{"compound": "NiAs-type CrSb", "space_group": "P63/mmc", "method": "PBEsol", "net moment [μB per atom]": 1.31}
{"compound": "ordered Sr0.5Ca0.5RuO3", "space_group": "I-42m", "system": "+3% (001) biaxial strain", "method": "PBEsol", "remark": "doubtful", "net moment [μB per atom]": 0.00}
{"compound": "Cr2 Mg1 O4", "space_group": "I41/amd", "method": "PBEsol", "net moment [μB per atom]": 0.00}
{"compound": "Ca3CoSi2O8", "space_group": "C2/c", "method": "PBE+U", "net moment [μB per atom]": 0.21}
{"compound": "O4 Ta1 Ti1", "space_group": "Cmmm", "method": "PBEsol", "net moment [μB per atom]": 0.11}
{"compound": "Ba5 O15 V4", "space_group": "P-3m1", "method": "PBE+U", "net moment [μB per atom]": 0.00}
{"compound": "Y3NiAlS7", "space_group": "P63", "system": "-2% biaxial strain in the (0001) plane", "method": "PBE", "remark": "not the ground state; doubtful", "net moment [μB per atom]": 0.00}
{"compound": "Fe3 Ge8 Ti1", "space_group": "C222", "method": "PBEsol", "net moment [μB per atom]": 0.19}
{"compound": "B2 FeRh", "space_group": "Pm-3m", "method": "r2SCAN", "net moment [μB per atom]": 2.20, "measured": "saturation moment per atom 1.85 μB (CsCl-type, polycrystal, 52.0 at.% Rh; high-temperature ferromagnetic phase, extrapolated to 0 K, magnetization)"}
{"compound": "VCo3N", "space_group": "Pm-3m", "method": "revPBE", "net moment [μB per atom]": 0.96}
{"compound": "Ca1 Ni4 O8", "space_group": "R-3m", "method": "PBE", "net moment [μB per atom]": 0.14}
{"compound": "Bi2 Gd1 Pt2 Y1", "space_group": "R3m", "method": "HSE06", "net moment [μB per atom]": 1.17}
{"compound": "Cr1 Cs1 La1 O4", "space_group": "P4/nmm", "method": "r2SCAN", "net moment [μB per atom]": 0.00}
{"compound": "Fe1 Mn1 Ni3 Pd3", "space_group": "Pmmm", "method": "r2SCAN", "net moment [μB per atom]": 1.30}
{"compound": "Cr1 Pb1 Si1", "space_group": "C2", "method": "LDA", "net moment [μB per atom]": 0.60}
{"compound": "ordered Cd0.5Zn0.5Fe2O4", "space_group": "Pmmn", "method": "r2SCAN", "net moment [μB per atom]": 0.00}
{"compound": "Co3CdN", "space_group": "Pm-3m", "system": "spins ferromagnetic", "method": "r2SCAN", "net moment [μB per atom]": 0.73}
{"compound": "MnCu3", "space_group": "Cmmm", "method": "PBEsol", "remark": "not the ground state", "net moment [μB per atom]": 0.89}
{"compound": "Co1 Cu1", "space_group": "P-6m2", "method": "r2SCAN", "net moment [μB per atom]": 0.87}
{"compound": "Mn3 N1 Pt1", "space_group": "R-3m", "system": "(10-10) plane strained biaxially by +3%, remaining dimensions unchanged", "method": "PBEsol", "net moment [μB per atom]": 0.00}
{"compound": "O8 Ti3 V1", "space_group": "Cmmm", "system": "-1.2% (100) biaxial strain", "method": "PBEsol", "net moment [μB per atom]": 0.08}
{"compound": "Cs1 Mn3 Mo1 O9", "space_group": "P-6c2", "method": "r2SCAN", "net moment [μB per atom]": 0.71}
{"compound": "Cl6 Gd1 Rb3", "space_group": "Fm-3m", "method": "PBE+U", "net moment [μB per atom]": 0.70}
{"compound": "Fe1 Mn1 Ni2", "space_group": "Imm2", "system": "+1% (001) biaxial strain", "method": "PBEsol", "net moment [μB per atom]": 0.00}